Q: What does r2SCAN+rVV10 give for a 5-layer stack of BN in Ab Bc Ca Ab Bc stacking (site letters run upward through the stack, cations lowercase and anions uppercase) (remark: not checked against measurements)?
A: The per-interface interlayer cohesive energy is 21.51 meV/Å^2.

Q: What does transition-state theory on rev-vdW-DF2//r2SCAN+rVV10 give for the reaction [C5H14NSi]* + HfCl4 → Cl* + [C5H14NSi]HfCl3* at a full inhibitor layer of (dimethylamino)trimethylsilane (bound by SiMe3(NMe2) → SiC5H14N* + ½ H2; 1.9 per nm²) on bare (0001) face of ruthenium (1.57 nm² periodic slab, gas held at 10 Pa) (remark: not checked against measurements; with estimated vibrations)?
A: The log10 of the first-order rate constant for reaction of the adsorbed species, in s⁻¹, at 250 °C is 0.6.

Q: What does HSE06 (partly with r2SCAN force constants) + T-matrix and Boltzmann transport give for a Zr dopant on a Ga site in GaInZnO₄ [No. 160] (ordered model, q = +1, n_def = 1×10²⁰ cm⁻³, without phonon-carrier scattering) (remark: the same calculation in r2SCAN missed its lab check on dopants that give free carriers; the real, disordered material conducts heat much less well)?
A: The average phonon-defect scattering rate at 0.5 THz due to the mass difference only is 0.00051 ns⁻¹, the average phonon-defect scattering rate at 1 THz due to the mass difference only is 0.0081 ns⁻¹, the average phonon-defect scattering rate at 1.5 THz due to the mass difference only is 0.044 ns⁻¹, the average phonon-defect scattering rate at 2 THz due to the mass difference only is 0.14 ns⁻¹, the average phonon-defect scattering rate at 3 THz due to the mass difference only is 0.26 ns⁻¹ and the average phonon-defect scattering rate at 4 THz due to the mass difference only is 3.2 ns⁻¹.

Q: What does r2SCAN+rVV10 give for the reaction C5H5* → C5H4* + H* (ligand's decomposition on a metal; following CpH → C5H5* + H) on Mo(110) surface, no adsorbates or surface termination groups (1.12 nm² simulation cell)?
A: The ΔE‡ is 0.88 eV and the barrier for the reverse reaction is 0.97 eV.

Task: estimate the HSE06 + Boltzmann transport with a constant mean free path result for Pt₃Y₅ [No. 193] (at the r2SCAN equilibrium geometry) (remark: the same calculation in r2SCAN missed its lab check; the mean Hall coefficient's sign depends on the scattering that is assumed; so anisotropic that a polycrystal's value can lie far from the mean).
Answer: ordinary R_H at 295 K (H ∥ a, low-field limit, negative if electron-like) 0.066 ×10⁻¹⁰ m³/C, ordinary Hall resistivity per unit field ρ_H/B at 295 K for weak B along c (negative for electron-like conduction) 4.88 ×10⁻¹⁰ m³/C and direction-averaged ordinary low-field Hall coefficient R_H at 295 K (negative for electrons) 1.67 ×10⁻¹⁰ m³/C

Q: What does RPBE give for C [No. 227] (under uniaxial tension along [210], all other stress components relaxed)?
A: The σ_true at 15% tensile strain is 105.2 GPa and the σ_true at 17.5% tensile strain is 112.4 GPa.

Q: What does r2SCAN+rVV10 give for WSe₂ (3 layers, stacked AbA CaC AcA) (site letters run upward through the stack, cations lowercase and anions uppercase) (remark: not checked against measurements)?
A: The proportion of the conduction-band-edge state localised in layer 2 from the bottom is 51 % and the proportion of the conduction-band-edge state localised in layer 3 from the bottom is 32 %.

Q: What does transition-state theory on r2SCAN+rVV10 give for the reaction Si-O + HCl → Si-Cl + H-O of one molecule with one Si-O bond in a-SiO₂ (one site chosen for a low-lying TS, d(Si–O) = 1.62 Å, ∠Si–O–Si = 128°, 4 O on the attacked Si, 2 Si on the leaving O) (remark: not checked against measurements; a learned potential made the glass; the highest of 2 saddles; rough, as the saddle's unstable mode wasn't resolved; a higher saddle may lie on the way; no tunnelling or back reaction)?
A: The base-10 logarithm of the ZPE-inclusive rate prefactor in s⁻¹ at 25 °C is 9.6, the decadic logarithm of the rate coefficient in s⁻¹ for a molecule in the site neighbouring the bond at 400 °C is 2.5, the reaction rate per bond at 400 °C in equilibrium with a gas reservoir at 1 bar (log10 of the value in s⁻¹) is -1.1, the base-10 logarithm of the ZPE-inclusive rate prefactor in s⁻¹ at 400 °C is 10.2, the decadic logarithm of the rate coefficient in s⁻¹ for a molecule in the site neighbouring the bond at 900 °C is 5.9 and the reaction rate per bond at 900 °C in equilibrium with a gas reservoir at 1 bar (log10 of the value in s⁻¹) is 1.6.